Mn2N (P63/mmc), +3.6% biaxial strain in the (0001) plane by MACE-MPA-0 (machine-learned potential) → lowest zone-center optical phonon frequency (negative if imaginary) 100.7 cm⁻¹
Ca2La4CoNi3 (No. 8), (001) plane strained biaxially by -1% by PBEsol → lowest zone-center optical phonon frequency (negative if imaginary) 55.10 cm⁻¹
In3AlSe6 (R3) by MACE-MPA-0 (machine-learned potential) → lowest zone-center optical phonon frequency (negative if imaginary) 35.95 cm⁻¹
BaIn2Ga2 (No. 139) by HSEsol+SOC → lowest zone-center optical phonon frequency (negative if imaginary) 28.00 cm⁻¹
Zr5Mo (No. 12), (001) plane strained biaxially by +2.4% by r2SCAN → lowest zone-center optical phonon frequency (negative if imaginary) -42.63 cm⁻¹
BaInGa3 (I-4m2) by PBEsol → lowest zone-center optical phonon frequency (negative if imaginary) 51.24 cm⁻¹
SrPb3S4 (No. 65) by PET-OMat-S (machine-learned potential) → lowest zone-center optical phonon frequency (negative if imaginary) 29.10 cm⁻¹
MnNiO2 (No. 65), pressurized to 4 GPa by PBEsol → lowest zone-center optical phonon frequency (negative if imaginary) -134.7 cm⁻¹
HgZn4SeTe4 (No. 8) by PET-OMAD-S (machine-learned potential) → lowest zone-center optical phonon frequency (negative if imaginary) 23.80 cm⁻¹
black P (Cmce) by HSE06+D3(BJ) → lowest zone-center optical phonon frequency (negative if imaginary) 70.94 cm⁻¹
Ca2CoO3 (Immm) by r2SCAN → lowest zone-center optical phonon frequency (negative if imaginary) 116.3 cm⁻¹
AlIn2Se2P2 (No. 12) by HSE03 → lowest zone-center optical phonon frequency (negative if imaginary) -94.73 cm⁻¹
weberite-type La3TaO7 (No. 63), [100] axis strained uniaxially by -0.5% by PBEsol → lowest zone-center optical phonon frequency (negative if imaginary) -31.53 cm⁻¹, ε∞ (isotropic average) 4.916, directionally averaged long-wavelength refractive index 2.217
LuIr4Au (No. 216) by PBEsol → lowest zone-center optical phonon frequency (negative if imaginary) -55.99 cm⁻¹
Sc2ZrPdPt2 (No. 15), (001) plane strained biaxially by +2%, remaining dimensions unchanged by r2SCAN → lowest zone-center optical phonon frequency (negative if imaginary) -50.96 cm⁻¹
Hf3TiO8 (C2/m) by HSE06 → lowest zone-center optical phonon frequency (negative if imaginary) 76.40 cm⁻¹